[rev-vdW-DF2] Ru(0001) (clean), band of the C-H stretch of CH3 bonded to C (the higher in wavenumber of 2 such; one mode per cell) at the reacting site after the step AlMe2(OiPr) → AlMe(OiPr)* + Me*, 1.0 nm² cell (remark: such values missed their lab check in r2SCAN+rVV10; the product may have lower forms): harmonic wavenumber = 2960 cm-1
[rev-vdW-DF2] hydroxylated h-La₂O₃(0001) slab carrying 10.0 OH groups per nm², band of the bend of OH bonded to three La (the highest in wavenumber of 4 such; one mode per cell) at the reacting site before the step O-H* + O-HfCl3* → (O)2HfCl2* + HCl (earlier: HfCl4 binds at O-H and loses Cl as HCl), 1.2 nm² cell (remark: such values missed their lab check in r2SCAN+rVV10; one of several forms of this termination): harmonic wavenumber = 697 cm-1
[DFT-PBEsol] hydroxylated α-Al2O3(0001), with 15.3 bridging OH per nm², band of the bend of CH bonded to two C (the 7th highest in wavenumber of 9 such; one mode per cell) at the reacting site after the step O-H* + SiPh(OMe)3 → O-SiPh(OMe)2* + MeOH, 1.4 nm² cell (remark: such values missed their lab check in r2SCAN+rVV10; the product may have lower forms): harmonic wavenumber = 841 cm-1
[DFT-PBEsol] amorphous InGaZnO₄ surface model (OH coverage = 6.9 nm⁻²), band of the O-H stretch of OH bonded to Ga (one mode per cell) at the reacting site before the step O-H* + O-ZnEt* → (O)2Zn* + C2H6 (earlier: ZnEt2 binds at O-H and loses Et as C2H6), 1.2 nm² cell (remark: such values missed their lab check in r2SCAN+rVV10; one small patch, and a learned potential made the glass): harmonic wavenumber = 3716 cm-1
[DFT (r2SCAN)] alpha-GaN, boron-lithium pair (BGa–LiGa), charge -2, C1 symmetry, local vibrational mode: the 8th highest of 8 found about its light atoms, in a phonon gap (remark: its lab check passed, but had no case like this; further local modes may be missing): harmonic wavenumber = 370 cm-1, harmonic wavenumber (¹⁰B in place of ¹¹B at the defect's B) = 372 cm-1, harmonic wavenumber (¹⁵N in place of ¹⁴N at an N 1.55 Å from the defect's B) = 365 cm-1
[rev-vdW-DF2] hydroxylated α-cristobalite SiO₂(101) (single silanols, 4.9 OH/nm²), band of the O-H stretch of hydrogen-bonded OH bonded to Hf and Si (one mode per cell) at the reacting site before the step O-HfCl3* + H2 → O-HfHCl2* + HCl (earlier: HfCl4 binds at O-H and loses Cl as HCl), 1.6 nm² cell (remark: such values missed their lab check in r2SCAN+rVV10): harmonic wavenumber = 3392 cm-1
[r2SCAN+rVV10] (1̄11) facet of monoclinic HfO₂ hydroxylated to 2.3 terminal and 2.3 bridging OH sites per nm², band of the bend of CH bonded to two C and Ru (the 4th highest in wavenumber of 4 such; 6 modes per cell) at the reacting site after the step O-H* + Ru(EtCp)(dmpd) → O-Ru(EtCp)* + Hdmpd (dmpd = 2,4-dimethylpentadienyl), 1.3 nm² cell (remark: such values missed their lab check in r2SCAN+rVV10; the product may have lower forms): harmonic wavenumber (intensity-weighted mean) = 871 cm-1, harmonic wavenumber with D in place of H = 719 cm-1
[rev-vdW-DF2] Mo(110) (clean), band of the antisymmetric Mo-N stretch of N bonded to C and three Mo (the lower in wavenumber of 2 such; one mode per cell) at the reacting site after the step NMe2* → NMe* + CH3* (earlier: NMe2 is adsorbed alone), 1.1 nm² cell (remark: such values missed their lab check in r2SCAN+rVV10; the product may have lower forms): harmonic wavenumber = 356 cm-1
[rev-vdW-DF2] (0001) face of beta-Si₃N₄ carrying 6.0 NH₂ sites and 6.0 NH sites per nm², band of the symmetric Si-N stretch of NH bonded to two Si (mixed with the rock of SiH3 bonded to N; skeletal bend at SiH3 bonded to N; one mode per cell) at the reacting site after the step N-H* + SiH3(NiPr2) → N-SiH3* + HNiPr2, 1.5 nm² cell (remark: such values missed their lab check in r2SCAN+rVV10; the product may have lower forms): harmonic wavenumber = 784 cm-1
[rev-vdW-DF2] Si(001)-(2×1) slab with the remaining surface sites passivated by hydrogen, band of the antisymmetric deformation of SiH3 bonded to Si (2 modes per cell) at the reacting site after the step Si2H6(g) → SiH3* + SiH3* (at the two atoms of one dimer (bare Si and bare C)), 2.4 nm² cell (remark: the product may have lower forms): harmonic wavenumber (intensity-weighted mean) = 904 cm-1
[PBEsol at r2SCAN's lattice] HfZrO₄ (Pc, No. 7), nitrogen-silicon pair (NO–SiHf), polar orthorhombic phase, Hf and Zr in alternate (001) planes, charge -1, at a 4-fold site of O, C1 symmetry, local vibrational mode: the 2nd highest of 3 (remark: its lab check passed, but had no case like this): harmonic wavenumber = 869 cm-1
[DFT-PBEsol] NH₂/H-terminated AlN(101̄0) (one NH₂ on each surface Al, one H on each surface N), band of the antisymmetric Hf-N stretch of NH2 bonded to Hf (mixed with the torsion of NH2 bonded to Al; wag of NH2 bonded to Al; one mode per cell) at the reacting site after the step N-H* + N-Hf(NH2)3* → (N)2Hf(NH2)2* + NH3 (earlier: HfCl4 binds at N-H and loses Cl as HCl, then NH3 replaces the grafted group's Cl with NH2, releasing HCl (three times)), 0.9 nm² cell (remark: the product may have lower forms): harmonic wavenumber = 581 cm-1
[DFT-PBEsol] bare Ir(111), band of the symmetric C-H stretch of CH3 bonded to Ir (one mode per cell) at the reacting site after the step Pt(MeCp)Me3 → Pt(MeCp)Me2* + Me*, 1.0 nm² cell (remark: such values missed their lab check in r2SCAN+rVV10; other bonds also changed, which the equation doesn't show; the product may have lower forms): harmonic wavenumber = 2918 cm-1
[rev-vdW-DF2] hydroxylated bixbyite-phase Y₂O₃(111) with 3.1 × 10¹⁴ bridging OH per cm², band of the rock of CH3 bonded to Si (mixed with the antisymmetric Si-C stretch of CH3 bonded to Si; the 2nd highest in wavenumber of 3 such; 2 modes per cell) at the reacting site after the step O-H* + SiMe3(NMe2) → O-SiMe3* + HNMe2, 1.9 nm² cell (remark: such values missed their lab check in r2SCAN+rVV10; the product may have lower forms): harmonic wavenumber (intensity-weighted mean) = 727 cm-1
[RPBE at r2SCAN's lattice] 4H-SiC (P6₃mc, No. 186), magnesium-sulfur pair (MgSi–SC), 4H polytype, charge 0, C3v symmetry, local vibrational mode: the 3rd highest of 3, mostly of atoms other than the defect's Mg, in a phonon gap (remark: its lab check passed, but had no case like this): harmonic wavenumber = 686 cm-1
[rev-vdW-DF2] bare Ge(001)-2×1, band of the antisymmetric deformation of GeH3 bonded to Ge (2 modes per cell) at the reacting site after the step GeH4(g) → GeH3* + H* (at the two atoms of one dimer (bare Ge and bare Ge)), 2.6 nm² cell (remark: the product may have lower forms): harmonic wavenumber (intensity-weighted mean) = 846 cm-1
[rev-vdW-DF2] Rh(111) (clean), band of the C-O stretch of O bonded to C and Rh (one mode per cell) at the reacting site after the step CoCp(CO)2 → Co(C5H5)(CO)* + CO*, 1.0 nm² cell (remark: such values missed their lab check in r2SCAN+rVV10; the product may have lower forms): harmonic wavenumber = 1454 cm-1
[DFT-PBEsol] Si0.5Ge0.5(100), with OH on each dimer's Si and H on its Ge, on alternate sides of the row, band of the Si-O stretch of OH bonded to Si (mixed with the bend of OH bonded to Si; motion of the slab's own bonds; the higher in wavenumber of 2 such; 2 modes per cell) at the reacting site before the step O-H* + SiMe3(NMe2) → O-SiMe3* + HNMe2, 1.2 nm² cell (remark: one random arrangement of the alloy): harmonic wavenumber (intensity-weighted mean) = 856 cm-1
[RPBE at r2SCAN's lattice] zinc-blende GaAs, nitrogen-selenium pair (NAs–SeAs), charge +1, Cs symmetry, local vibrational mode: the highest of 3: harmonic wavenumber (64-site cell, one k-point) = 463 cm-1